Calculated properties

tantalum phosphide in I4₁md, tetragonal, unsupported (112) film with a thickness of 3.04 nm, made, thickness: 28 atomic layers, surfaces: nonequivalent, top termination: Ta, temperature: 300 K, current direction: [111̄] by RPBE on rescaled r2SCAN geometries (remark: not checked against measurements; functionals differ widely on its moments) → ballistic Landauer conductance per unit width at μ − E_F = -0.2 eV 4.07 G₀/nm, ballistic Landauer conductance per unit width at μ − E_F = -0.1 eV 4.17 G₀/nm, ballistic Landauer conductance per unit width at μ − E_F = +0.1 eV 4.19 G₀/nm, ballistic Landauer conductance per unit width at μ − E_F = +0.2 eV 5.13 G₀/nm
Al2Sc in Fd-3m, free-standing 0.5 nm thick (100) film, 5 atomic layers, both faces Al-terminated, 300 K, current along the less conductive in-plane <110> axis by RPBE on rescaled r2SCAN geometries (remark: not checked against measurements) → ballistic Landauer conductance per unit width at μ − E_F = -0.2 eV 4.10 G₀/nm, ballistic Landauer conductance per unit width at μ − E_F = -0.1 eV 3.71 G₀/nm, ballistic Landauer conductance per unit width at μ − E_F = +0.1 eV 2.04 G₀/nm, ballistic Landauer conductance per unit width at μ − E_F = +0.2 eV 2.03 G₀/nm
ditantalum silicide in I4/mcm, tetragonal, unsupported (100) film with a thickness of 0.72 nm, made, 7 atomic planes, both outermost planes Si, [010] transport at 300 K by PBEsol on rescaled r2SCAN geometries (remark: not checked against measurements) → ballistic conductance normalised to width 4.58 G₀/nm, ballistic Landauer conductance per cross-sectional area G/A 0.495 ×10¹⁵ S/m², Sharvin conductance per unit area relative to the bulk value 1.25, fraction of bulk conductivity at the same constant scattering time 1.20
WC in P-6m2, free-standing 1.28 nm thick (0001) film, 9 atomic layers, both faces W-terminated, with 6.8 O atoms/nm² adsorbed in an ordered layer on the top face, 300 K, current along [11-20] by DFT (r2SCAN) (remark: not checked against measurements) → ballistic conductance normalised to width 5.96 G₀/nm, ballistic Landauer conductance per cross-sectional area G/A 0.361 ×10¹⁵ S/m², Sharvin conductance per unit area relative to the bulk value 1.37, fraction of bulk conductivity at the same constant scattering time 1.32, ballistic conductance ratio G/G_clean (same crystallographic direction) 0.916